Computed values

Within AM05, monoclinic Ca<sub>2</sub>CuF<sub>8</sub> (C2/m, #12) ((010) plane strained biaxially by +3%) is found to have a net magnetization of 0.0 μB/atom.
hexagonal Ge<sub>4</sub>MgSr (P6/mmm, #191) was studied in PET-OMat-S (machine-learned potential), where its minimum optical phonon frequency ω<sub>min</sub> at the Γ point (imaginary modes negative) equals 28.65 cm-1.
Within WC, SrP (C2/m) is found to have a density of states N(E) averaged over approximately E<sub>F</sub> ± 0.2 eV of 0.705 states/eV per atom.
tetragonal CFe<sub>2</sub>LaZn<sub>2</sub> (P4/mmm, #123) was studied in HSE12 (remark: doubtful; without LO-TO splitting), where its ω<sub>max</sub>(Γ) equals 492 cm-1.
trigonal Mg<sub>2</sub>O<sub>3</sub>Zn (P-3m1, #164) was studied in rigid-ion Morse (force field), where its polycrystalline shear modulus in the Voigt-Reuss-Hill approximation equals 104.6 GPa, its aggregate Young's modulus Y (VRH) equals 261.7 GPa, its elastic stiffness coefficient c<sub>11</sub> equals 317.6 GPa, its elastic stiffness coefficient c<sub>12</sub> equals 106.7 GPa, its elastic stiffness coefficient c<sub>13</sub> equals 101.2 GPa and its elastic stiffness coefficient c<sub>33</sub> equals 323.4 GPa.
Within LDA, orthorhombic Al<sub>3</sub>Fe<sub>5</sub> (Cmmm, #65) (-0.75% uniaxial deformation along [001]) is found to have an atomic volume of 11 Å³/atom.
orthorhombic Co<sub>2</sub>Rh<sub>3</sub>V<sub>3</sub> (Immm, #71) (12 GPa) was studied in r2SCAN, where its net magnetization equals 0.2 μB/atom.
tetragonal CsPSr (P4/nmm, #129) (using the CsCaP cell parameters) was studied in PBEsol, where its bulk modulus equals 31 GPa.
Within PBEsol, Ti3Pt4Bi4 (I-42m) is found to have a minimum optical phonon frequency ω<sub>min</sub> at the Γ point (imaginary modes negative) of 63.51 cm-1.
Within HSE06+D3(BJ), monoclinic NbSe<sub>8</sub>Sn<sub>2</sub>Zr (Pm, #6) (remark: doubtful: it includes the strain energy of another functional's geometry) is found to have an E<sub>f</sub> of -0.8 eV per atom.
A 2D slab of HfSSe (using the TaSSe cell parameters) was studied in LDA, where its ionisation energy equals 6.0 eV.
tetragonal PdTi (P4/nmm, #129) was studied in RPA@r²SCAN (remark: doubtful: it includes the strain energy of another functional's geometry), where its E<sub>f</sub> equals -0.5 eV per atom.
monoclinic MgO<sub>8</sub>P<sub>2</sub>Sn (C2/m, #12) ((010) plane strained biaxially by -1%) was studied in r2SCAN, where its longest Mg–X distance (X = first-shell neighbor) equals 2.182 Å and its strain component in the direction normal to (010) equals 0.445 %.
cubic Cu<sub>4</sub>IrW (F-43m, #216) was studied in PET-OMAD-S (machine-learned potential), where its polycrystalline shear modulus in the Voigt-Reuss-Hill approximation equals 95.49 GPa, its aggregate Young's modulus Y (VRH) equals 252.7 GPa, its elastic stiffness coefficient c<sub>11</sub> equals 373.6 GPa, its elastic stiffness coefficient c<sub>12</sub> equals 170.4 GPa, its elastic stiffness coefficient c<sub>44</sub> equals 91.62 GPa and its ν (Hill average) equals 0.323.
cubic AuNa<sub>3</sub>Te<sub>2</sub> (I4<sub>1</sub>32, #214) (+3.6% uniaxial deformation along [111]) was studied in HSE06, where its atomic volume equals 31 Å³/atom.
Within PET-OMat-S (machine-learned potential), hexagonal Al<sub>6</sub>FeZn<sub>2</sub> (P-62m, #189) is found to have a minimum optical phonon frequency ω<sub>min</sub> at the Γ point (imaginary modes negative) of 77.30 cm-1.
hexagonal CaCdHP (P6<sub>3</sub>mc, #186) ((0001) plane strained biaxially by +2%) was studied in r2SCAN, where its atomic volume equals 20 Å³/atom.
trigonal CV<sub>2</sub> (P-3m1, #164) was studied in SevenNet-0 (machine-learned potential), where its polycrystalline shear modulus in the Voigt-Reuss-Hill approximation equals 76.03 GPa, its aggregate Young's modulus Y (VRH) equals 203.8 GPa, its elastic stiffness coefficient c<sub>11</sub> equals 315.9 GPa, its elastic stiffness coefficient c<sub>12</sub> equals 133.7 GPa, its elastic stiffness coefficient c<sub>13</sub> equals 172.2 GPa and its elastic stiffness coefficient c<sub>33</sub> equals 328.4 GPa.
Within WC, orthorhombic Al<sub>3</sub>B<sub>5</sub>PSb<sub>7</sub> (Pmm2, #25) (-0.8% uniaxial deformation along [100]) is found to have a density of states N(E) averaged over approximately E<sub>F</sub> ± 0.4 eV of 0.085 states/eV per atom.
rhombohedral AgCu<sub>2</sub>Mn (R-3m, #166) was studied in OFR2, where its density of states N(E) averaged over approximately E<sub>F</sub> ± 0.4 eV equals 0.385 states/eV per atom and its maximum local spin moment equals 3.916 μB.
Within PBEsol+SOC, hexagonal B<sub>2</sub>Cu<sub>3</sub>Dy (P6/mmm, #191) (remark: doubtful) is found to have a density of states N(E) averaged over approximately E<sub>F</sub> ± 0.2 eV of 1.461 states/eV per atom.
cubic CoPdTi<sub>6</sub> (Pm-3, #200) was studied in HSE12s, where its density of states N(E) averaged over approximately E<sub>F</sub> ± 0.2 eV equals 0.998 states/eV per atom.
monoclinic C<sub>6</sub>H<sub>4</sub>Br<sub>2</sub>S (P2<sub>1</sub>/c, #14) (0.5 GPa) was studied in r²SCAN+D3(BJ) (remark: doubtful), where its electron band mass equals 3.49 m₀.
Within HSE06, orthorhombic hafnium silicate (Cmmm, #65) ((010) plane strained biaxially by -2.4%) is found to have a theoretical smallest valence-to-conduction band gap at the same k-point of 3.671 eV, a m<sub>h</sub>* (harmonic average over directions) of 1.633 m₀ and a mean in-plane stress σ<sub>∥</sub> (positive = tensile) of -22.65 GPa.